Computed values

CoMnOsSi (F-43m, #216) / r2SCAN / near-Fermi-level density of states (DOS, window half-width ≈ 0.2 eV) 0.521 states/eV per atom / Fermi velocity averaged over the Fermi surface 2.048 10⁵ m/s / spin polarisation in the vicinity of the Fermi level 92.92 % / highest spin moment of any atom 3.012 μB
Hf<sub>2</sub>Ti<sub>3</sub>C<sub>2</sub>N<sub>3</sub> (Imm2, #44), (001) in-plane biaxial strain of +2%, no out-of-plane cell relaxation / PBE / near-Fermi-level density of states (DOS, window half-width ≈ 0.2 eV) 0.356 states/eV per atom / elastic strain energy 15.73 meV/atom / average in-plane stress (σ<sub>xx</sub> + σ<sub>yy</sub>)/2 (tensile > 0) 11.52 GPa
Ni3Cu3Sn2 (R3m), at 20 GPa / vdW-DF-C09 / near-Fermi-level density of states (DOS, window half-width ≈ 0.2 eV) 0.403 states/eV per atom
Ga<sub>2</sub>W<sub>3</sub>Hf<sub>3</sub> (R32, #155) / PBE / near-Fermi-level density of states (DOS, window half-width ≈ 0.2 eV) 1.050 states/eV per atom
SnNb2S6 (P-3m1), on the lattice of SnPt2S6 / LDA / near-Fermi-level density of states (DOS, window half-width ≈ 0.2 eV) 0.598 states/eV per atom
magnesium (Im-3m, #229) / WC / near-Fermi-level density of states (DOS, window half-width ≈ 0.2 eV) 0.430 states/eV per atom
hexagonal dinickel silicide / PW91 / near-Fermi-level density of states (DOS, window half-width ≈ 0.2 eV) 0.547 states/eV per atom
HfTa2Si6 (C222), +0.8% biaxial strain in the (010) plane / SCAN / near-Fermi-level density of states (DOS, window half-width ≈ 0.2 eV) 0.208 states/eV per atom
ZrTe2, sheet, on the lattice of TiTe2 / revPBE / near-Fermi-level density of states (DOS, window half-width ≈ 0.2 eV) 0.463 states/eV per atom
SnMoS2Se2 (P3m1) / PBE+D3(BJ) / near-Fermi-level density of states (DOS, window half-width ≈ 0.2 eV) 0.243 states/eV per atom
Bi<sub>2</sub>Co<sub>2</sub>BaO (P4/mmm, #123), -1.5% (001) biaxial strain / PBE / near-Fermi-level density of states (DOS, window half-width ≈ 0.2 eV) 1.090 states/eV per atom / spin polarisation in the vicinity of the Fermi level -31.90 % / highest spin moment of any atom 1.353 μB / elastic strain energy 3.260 meV/atom / average in-plane stress (σ<sub>xx</sub> + σ<sub>yy</sub>)/2 (tensile > 0) -1.433 GPa
TiBiO<sub>3</sub> (Pm-3m, #221), P = 4 GPa / WC / near-Fermi-level density of states (DOS, window half-width ≈ 0.2 eV) 0.437 states/eV per atom
ordered Ta<sub>0.5</sub>Nb<sub>0.5</sub>N (C2/m, #12) / revPBE / near-Fermi-level density of states (DOS, window half-width ≈ 0.2 eV) 0.184 states/eV per atom
silver gallium telluride (R3m, #160) / r2SCAN / near-Fermi-level density of states (DOS, window half-width ≈ 0.2 eV) 0.527 states/eV per atom / Fermi velocity averaged over the Fermi surface 6.491 10⁵ m/s
Al<sub>2</sub>Ga<sub>2</sub>N<sub>3</sub>As (Cm, #8) / r2SCAN / near-Fermi-level density of states (DOS, window half-width ≈ 0.2 eV) 0.026 states/eV per atom
Cu<sub>3</sub>AgNb<sub>2</sub> (P3m1, #156) / optB86b-vdW / near-Fermi-level density of states (DOS, window half-width ≈ 0.2 eV) 0.666 states/eV per atom
SnGaMn<sub>6</sub> (P-6m2, #187), without spin polarization / vdW-DF / near-Fermi-level density of states (DOS, window half-width ≈ 0.2 eV) 2.178 states/eV per atom
Nb2CSi (Pmmn), at 12 GPa / PW91 / near-Fermi-level density of states (DOS, window half-width ≈ 0.2 eV) 0.527 states/eV per atom
SnTiMoSe6 (Cm), on the lattice of SnTiMoS6 / rev-vdW-DF2 (remark: doubtful) / near-Fermi-level density of states (DOS, window half-width ≈ 0.2 eV) 0.439 states/eV per atom
beta-thallium / SCAN / near-Fermi-level density of states (DOS, window half-width ≈ 0.2 eV) 0.452 states/eV per atom / Fermi velocity averaged over the Fermi surface 12.65 10⁵ m/s / structural energy difference ΔE relative to the hcp phase 6.92 meV/atom
Sr3Hf3Al2C2 (P-4m2), on the lattice of Ba3Hf3Al2C2 / r2SCAN / near-Fermi-level density of states (DOS, window half-width ≈ 0.2 eV) 0.393 states/eV per atom
InTaO2 (R-3m) / PBEsol / near-Fermi-level density of states (DOS, window half-width ≈ 0.2 eV) 0.436 states/eV per atom
Sn<sub>2</sub>PdCu<sub>4</sub>Ag (R3m, #160) / r2SCAN / near-Fermi-level density of states (DOS, window half-width ≈ 0.2 eV) 0.261 states/eV per atom
ThSi2 (P6/mmm) / r2SCAN / near-Fermi-level density of states (DOS, window half-width ≈ 0.2 eV) 0.463 states/eV per atom / Fermi velocity averaged over the Fermi surface 6.494 10⁵ m/s / relative total energy (I41/amd phase taken as zero) -12.29 meV/atom
Ge<sub>3</sub>C (P6<sub>3</sub>mc, #186) / PBE / near-Fermi-level density of states (DOS, window half-width ≈ 0.2 eV) 0.179 states/eV per atom
Pt<sub>2</sub>Pd<sub>2</sub>GeNi (Pmmm, #47) / LDA / near-Fermi-level density of states (DOS, window half-width ≈ 0.2 eV) 0.950 states/eV per atom / spin polarisation in the vicinity of the Fermi level -30.91 % / highest spin moment of any atom 0.484 μB
body-centered cubic molybdenum, P = 3 GPa / PBEsol / near-Fermi-level density of states (DOS, window half-width ≈ 0.2 eV) 0.619 states/eV per atom / Fermi velocity averaged over the Fermi surface 8.130 10⁵ m/s / melting point 2911 K [experiment: Mo (Im-3m) at ambient pressure: melting point = 2620 °C (approximate)]
PbIn<sub>2</sub>P<sub>2</sub> (Cmcm, #63), uniaxial [100] strain of -1.6% / PBEsol (remark: doubtful: the k-mesh, or the interpolation on it, may be too coarse) / near-Fermi-level density of states (DOS, window half-width ≈ 0.2 eV) 0.281 states/eV per atom
W<sub>3</sub>Ta<sub>2</sub> (Fmmm, #69), -1.2% (010) biaxial strain / PBEsol / near-Fermi-level density of states (DOS, window half-width ≈ 0.2 eV) 0.519 states/eV per atom / elastic strain energy 6.217 meV/atom / average in-plane stress (σ<sub>xx</sub> + σ<sub>yy</sub>)/2 (tensile > 0) -5.424 GPa
L12 Ir<sub>3</sub>Ta / revPBE / near-Fermi-level density of states (DOS, window half-width ≈ 0.2 eV) 0.367 states/eV per atom / Fermi velocity averaged over the Fermi surface 5.977 10⁵ m/s / isotropic shear modulus μ (Hill approximation) 205.6 GPa / Hill-averaged Young's modulus 506.5 GPa / elastic stiffness constant C<sub>11</sub> 522.3 GPa / elastic stiffness constant C<sub>12</sub> 211.0 GPa
AuAlTe2 (P-3m1) / r²SCAN+rVV10 / near-Fermi-level density of states (DOS, window half-width ≈ 0.2 eV) 0.319 states/eV per atom / Fermi velocity averaged over the Fermi surface 6.431 10⁵ m/s
B2 RuAl (Pm-3m), at 2 GPa / SCAN / near-Fermi-level density of states (DOS, window half-width ≈ 0.2 eV) 0.726 states/eV per atom / Fermi velocity averaged over the Fermi surface 6.067 10⁵ m/s